Simulation summary

Crystal  Case  Functional  Remark  Result
wurtzite GaN co-doped with Sr (25% of cation sites) and Zr (25% of cation sites)  stress-free, Ga24Sr12Zr12N48 SQS supercell, one configuration  r²SCAN+rVV10  -  effective coordination number of gallium 3.8; average bond length of Ga 1.968 Å; effective coordination number of strontium 4.2; average bond length of Sr 2.501 Å; effective coordination number of zirconium 3.8; average bond length of Zr 2.080 Å
ZrO2:Ga (12.5 cat%) in the monoclinic P21/c phase with compensating V_O on 3.12% of sites  εxx = εyy = 0% referred to the polar phase's (001) plane, this phase's own lowest-energy orientation, one SQS realization, Zr28Ga4O62  r²SCAN+rVV10  -  effective coordination number of gallium 5.5; average bond length of Ga 1.993 Å; effective coordination number of zirconium 6.5; average bond length of Zr 2.132 Å; effective coordination number of oxygen 3.3; average bond length of O 2.112 Å
planar-constrained hexagonal h-GaN with 8.33% of the cations replaced by Gd  epitaxially strained to the (0001) plane of the wurtzite phase at -3% biaxial strain, single Ga44Gd4N48 SQS  r²SCAN+rVV10  -  effective coordination number of gallium 3.2; average bond length of Ga 1.861 Å; effective coordination number of gadolinium 3.9; average bond length of Gd 2.247 Å; effective coordination number of nitrogen 3.0; average bond length of N 1.865 Å
wurtzite GaN doped with 8.33% La on the cation sites  stress-free, Ga44La4N48 SQS supercell, one configuration  r²SCAN+rVV10  -  effective coordination number of gallium 4.0; average bond length of Ga 1.956 Å; effective coordination number of lanthanum 4.1; average bond length of La 2.326 Å; effective coordination number of nitrogen 3.8; average bond length of N 1.961 Å
layered hexagonal polymorph of GaN with its layers kept planar  epitaxially strained to the (0001) plane of the wurtzite phase at 0% biaxial strain  r²SCAN+rVV10  -  effective coordination number of gallium 3.0; average bond length of Ga 1.836 Å; effective coordination number of nitrogen 3.0; average bond length of N 1.836 Å
wurtzite GaN co-doped with Ca (25% of cation sites) and Ta (12.5% of cation sites)  stress-free, Ga30Ca12Ta6N48 SQS supercell, one configuration  r²SCAN+rVV10  -  effective coordination number of gallium 3.7; average bond length of Ga 1.959 Å; effective coordination number of tantalum 3.9; average bond length of Ta 1.952 Å; effective coordination number of calcium 4.0; average bond length of Ca 2.270 Å
NaCl-type GaN with In substituting 25% of the cations  stress-free, Ga36In12N48 SQS supercell, one configuration  r²SCAN+rVV10  -  effective coordination number of gallium 5.1; average bond length of Ga 2.082 Å; effective coordination number of indium 5.8; average bond length of In 2.269 Å; effective coordination number of nitrogen 5.0; average bond length of N 2.118 Å
h-BN-like bulk GaN (layers kept flat) with 16.7 cat.% Sc filling consecutive basal planes one at a time  supercell of Ga40Sc8N48, σij = 0 for all components  r²SCAN+rVV10  -  effective coordination number of gallium 4.1; average bond length of Ga 1.998 Å; effective coordination number of scandium 4.2; average bond length of Sc 2.060 Å; effective coordination number of nitrogen 4.1; average bond length of N 2.006 Å
wurtzite GaN doped with 16.7% Er on the cation sites  stress-free, Ga40Er8N48 SQS supercell, one configuration  r²SCAN+rVV10  -  effective coordination number of gallium 4.0; average bond length of Ga 1.958 Å; effective coordination number of erbium 4.0; average bond length of Er 2.195 Å; effective coordination number of nitrogen 3.8; average bond length of N 1.977 Å
NaCl-type GaN with Lu substituting 4.17% of the cations  stress-free, Ga46Lu2N48 SQS supercell, one configuration  r²SCAN+rVV10  -  effective coordination number of gallium 5.9; average bond length of Ga 2.111 Å; effective coordination number of lutetium 6.0; average bond length of Lu 2.242 Å; effective coordination number of nitrogen 5.9; average bond length of N 2.115 Å
GaN in the NaCl (B1) structure containing 4.17% magnesium and 4.17% hafnium on the metal sites  stress-free, Ga44Mg2Hf2N48 SQS supercell, one configuration  r²SCAN+rVV10  -  effective coordination number of gallium 5.9; average bond length of Ga 2.109 Å; effective coordination number of hafnium 6.0; average bond length of Hf 2.168 Å; effective coordination number of magnesium 6.0; average bond length of Mg 2.189 Å
planar-constrained hexagonal h-Al0.83Sc0.17N with 50% of the cations replaced by Ga  stress-free, Ga24Al16Sc8N48 SQS supercell, one configuration  r²SCAN+rVV10  -  effective coordination number of gallium 4.1; average bond length of Ga 1.982 Å; effective coordination number of aluminum 4.3; average bond length of Al 1.957 Å; effective coordination number of scandium 4.7; average bond length of Sc 2.107 Å
NaCl-type GaN with Ge on 12.5% of cation sites, compensated by 4.17% cation-site vacancies  stress-free, Ga40Ge6N48 SQS supercell, one configuration  r²SCAN+rVV10  -  effective coordination number of gallium 5.8; average bond length of Ga 2.095 Å; effective coordination number of germanium 5.7; average bond length of Ge 2.011 Å; effective coordination number of nitrogen 5.5; average bond length of N 2.083 Å
wurtzite GaN co-doped with Ca (16.7% of cation sites) and Ti (16.7% of cation sites)  stress-free, Ga32Ca8Ti8N48 SQS supercell, one configuration  r²SCAN+rVV10  -  effective coordination number of gallium 3.9; average bond length of Ga 1.955 Å; effective coordination number of calcium 4.0; average bond length of Ca 2.278 Å; effective coordination number of titanium 3.9; average bond length of Ti 1.926 Å
antipolar Hf0.5Zr0.5O2 (orthorhombic, Pbca, No. 61) with site occupancies of 3.12% Ga (cation) and 1.56% F (anion)  stress-free, Zr16Hf15GaO63F SQS supercell, one configuration  r²SCAN+rVV10  -  effective coordination number of gallium 5.7; average bond length of Ga 2.044 Å; effective coordination number of hafnium 6.9; average bond length of Hf 2.135 Å; effective coordination number of zirconium 6.8; average bond length of Zr 2.146 Å
ZB GaN containing 4.17% calcium and 4.17% silicon (cation basis)  stress-free, Ga44Ca2Si2N48 SQS supercell, one configuration  r²SCAN+rVV10  -  effective coordination number of gallium 4.0; average bond length of Ga 1.946 Å; effective coordination number of silicon 4.0; average bond length of Si 1.776 Å; effective coordination number of calcium 4.0; average bond length of Ca 2.213 Å
wurtzite GaN doped with 8.33% Sc on the cation sites  (0001) film, in-plane biaxial strain +3%, a single quasi-random Ga44Sc4N48 configuration  r²SCAN+rVV10  -  effective coordination number of gallium 4.0; average bond length of Ga 1.976 Å; effective coordination number of scandium 4.0; average bond length of Sc 2.096 Å; effective coordination number of nitrogen 4.0; average bond length of N 1.983 Å
planar-constrained hexagonal h-GaN with 33.3% of the cations replaced by Sc  epitaxially strained to the (0001) plane of the wurtzite phase at +3% biaxial strain, single Ga32Sc16N48 SQS  r²SCAN+rVV10  -  effective coordination number of gallium 3.6; average bond length of Ga 1.954 Å; effective coordination number of scandium 4.5; average bond length of Sc 2.102 Å; effective coordination number of nitrogen 3.8; average bond length of N 1.999 Å
GaN in the flat-layer P6_3/mmc-type hexagonal structure (planarity imposed), with Zn on 12.5% and Si on 12.5% of cation sites  stress-free, Ga36Zn6Si6N48 SQS supercell, one configuration  r²SCAN+rVV10  -  effective coordination number of gallium 3.6; average bond length of Ga 1.941 Å; effective coordination number of silicon 4.0; average bond length of Si 1.819 Å; effective coordination number of zinc 3.6; average bond length of Zn 2.002 Å
polar orthorhombic (Pca21) Hf0.5Zr0.5O2 with Ga on 6.25% of the cation sites and compensating vacancies on 1.56% of the O sites  εxx = εyy = +3% referred to the polar phase's (111) plane, this phase's own lowest-energy orientation, one SQS realization, Hf15Zr15Ga2O63  r²SCAN+rVV10  the best-oriented polar phase is strongly distorted  effective coordination number of gallium 5.1; average bond length of Ga 1.976 Å; effective coordination number of hafnium 6.4; average bond length of Hf 2.134 Å; effective coordination number of zirconium 6.3; average bond length of Zr 2.140 Å
wurtzite GaN co-doped with Zn (16.7% of cation sites) and Sn (16.7% of cation sites)  stress-free, Ga32Zn8Sn8N48 SQS supercell, one configuration  r²SCAN+rVV10  -  effective coordination number of gallium 3.9; average bond length of Ga 1.951 Å; effective coordination number of zinc 3.9; average bond length of Zn 2.027 Å; effective coordination number of tin 4.0; average bond length of Sn 2.052 Å
Sc-alloyed GaN in the layered hexagonal phase (layers held flat, 50% Sc on cation sites, ordered in full columns along c)  supercell of Ga24Sc24N48, σij = 0 for all components  r²SCAN+rVV10  -  effective coordination number of gallium 4.3; average bond length of Ga 2.023 Å; effective coordination number of scandium 4.8; average bond length of Sc 2.138 Å; effective coordination number of nitrogen 4.5; average bond length of N 2.078 Å
ZB GaN containing 25% strontium and 25% tin (cation basis)  stress-free, Ga24Sr12Sn12N48 SQS supercell, one configuration  r²SCAN+rVV10  -  effective coordination number of gallium 3.7; average bond length of Ga 1.966 Å; effective coordination number of tin 3.9; average bond length of Sn 2.081 Å; effective coordination number of strontium 4.0; average bond length of Sr 2.429 Å
P42/nmc-phase Hf0.5Zr0.5O2 with 6.25% Y and 6.25% Ga cation substitution, compensated by vacancies on 3.12% of the O sites  stress-free, Hf14Zr14Y2Ga2O62 SQS supercell, one configuration  r²SCAN+rVV10  -  effective coordination number of gallium 4.0; average bond length of Ga 1.890 Å; effective coordination number of oxygen 3.2; average bond length of O 2.128 Å